DFT results

Within MGGAC, an ultrathin sheet of PoHgSe2 [C2/m, No. 12] (1-layer-thick film) is found to have an electron affinity χ of 3.67 eV.
Within DFT-PBEsol, the (11-20) surface of RbLiTeCl6 [P312] (9.9 Å film) is found to have an electron affinity χ of 4.62 eV.
a (100)-oriented MgCd2Hg2Se5 surface [I-4m2, No. 119] (d_slab = 6.5 Å) was studied in DFT-PBEsol, where its electron affinity χ equals 4.34 eV.
a (11-20)-oriented Rb2KRhCl6 surface [P-3m1, No. 164] (d_slab = 10.5 Å) was studied in mTASK, where its electron affinity χ equals 3.59 eV.
Within DFT (r2SCAN), a (111)-oriented Mg8SiSn3 surface [Pm-3m, No. 221] (d_slab = 3.8 Å) is found to have an electron affinity χ of 2.94 eV.
Within HLE16, Nb at the Te position in a sheet of ZrTeS4 (on 1 of 6 sublattice sites) is found to have an electron affinity χ of 6.88 eV.
a (11-20)-oriented BaV2F6 surface [P-31m, No. 162] (d_slab = 11.0 Å) was studied in DFT (r2SCAN) (remark: not the ground state), where its electron affinity χ equals 2.07 eV.
Within DFT (r2SCAN), the (001) surface of NiBiSe [P213] (6.1 Å film) is found to have an electron affinity χ of 4.41 eV.
Within HSE06+D3, an ultrathin sheet of Hf4ZrS10 [C2/m, No. 12] (2-layer stack) is found to have an electron affinity χ of 5.01 eV.
Within hybrid DFT (HSE06), a (11-20)-oriented MgHgI2 surface [R-3m, No. 166] (d_slab = 10.2 Å) is found to have an electron affinity χ of 2.70 eV.
a (101)-oriented Na2PdH4 surface [I4/mmm, No. 139] (d_slab = 12.3 Å) was studied in DFT (LDA), where its electron affinity χ equals 2.88 eV.
A sheet of HfSn2Se6 [P-31m] (3 layers) was studied in DFT-PBEsol, where its electron affinity χ equals 5.78 eV.